* CoAg in R3̄m, No. 166, (101̄0) facet, 5.5 Å thick film: r²SCAN density of states within about 0.2 eV of the Fermi energy 0.722 states/eV per atom, DOS spin polarization near EF -49.92 %, largest local magnetic moment (spin contribution) 2.045 Bohr magnetons
* AlCu in Pmmn, No. 59: PBE+D3(BJ) density of states within about 0.2 eV of the Fermi energy 0.256 states/eV per atom, average electron speed at the Fermi level 8.456 10⁵ m/s
* PtPdSi2 in Pmc21, (010) surface, 6.0 Å film: PBE density of states within about 0.2 eV of the Fermi energy 0.495 states/eV per atom
* WSiC₂ in P6₃mc, No. 186: r²SCAN density of states within about 0.2 eV of the Fermi energy 0.446 states/eV per atom
* ThGe₂ in Cmmm, No. 65, (1 0 0) facet, 6.0 Å thick film: r²SCAN density of states within about 0.2 eV of the Fermi energy 0.858 states/eV per atom
* Pd₇Se₂ in P2₁/c, No. 14, (0 1 0) facet, 8.0 Å thick film: r²SCAN density of states within about 0.2 eV of the Fermi energy 0.615 states/eV per atom
* CoTe2, (010) film, about 9 Å thick, with S for the outermost Te: PBEsol density of states within about 0.2 eV of the Fermi energy 0.824 states/eV per atom
* theta-Al2Cu in I4/mcm, (101) surface, 5.6 Å film: r²SCAN density of states within about 0.2 eV of the Fermi energy 0.283 states/eV per atom
* Hf5Zr in P-6m2: PBEsol density of states within about 0.2 eV of the Fermi energy 0.823 states/eV per atom, polycrystalline shear modulus in the Voigt-Reuss-Hill approximation 52.35 GPa, Hill Young's modulus EH 135.7 GPa, elastic tensor component C11 181.5 GPa, elastic tensor component C12 72.40 GPa, elastic tensor component C13 72.55 GPa
* MnFePdNi in P4mm, No. 99, (1 1 0) facet, 5.7 Å thick film: PW91 density of states within about 0.2 eV of the Fermi energy 0.748 states/eV per atom, DOS spin polarization near EF -54.24 %, largest local magnetic moment (spin contribution) 4.225 Bohr magnetons
* EuAl₂Si₂ in P3̄m1, No. 164: PBE (remark: doubtful) density of states within about 0.2 eV of the Fermi energy 0.633 states/eV per atom, DOS spin polarization near EF 76.92 %
* IrRh₅, (100) surface slab, roughly 13 Å in thickness, a {111} face of the cubic parent, outermost rhodium substituted with cobalt: LDA density of states within about 0.2 eV of the Fermi energy 1.454 states/eV per atom, DOS spin polarization near EF -16.29 %, largest local magnetic moment (spin contribution) 1.810 Bohr magnetons